Calculated properties

Within HSE06, a Sc–vacancy defect pair (Sc_Hf–V_O) in monoclinic HfO2 [P21/c, no. 14] (charge 0, spin 1/2, on the O site with 3 Hf at a mean 2.08 Å, about C1 symmetry, nucleus: O with 3 Hf at 2.10 to 2.26 Å and 1 Sc at 2.23 Å, 4.43 Å from the atom with the most spin) is found to have a ¹⁷O A_iso of -11.4 MHz, an anisotropic part b of the ¹⁷O hyperfine interaction (A∥ = a_iso + 2b) of -3.80 MHz, a quadrupolar coupling constant χ of oxygen-17 of 1.09 MHz, a quadrupole asymmetry parameter of 0.45, a net spin within the atom's Voronoi cell of 0.055 electrons and a PAW-sphere s spin population of the atom of 0.001 electrons.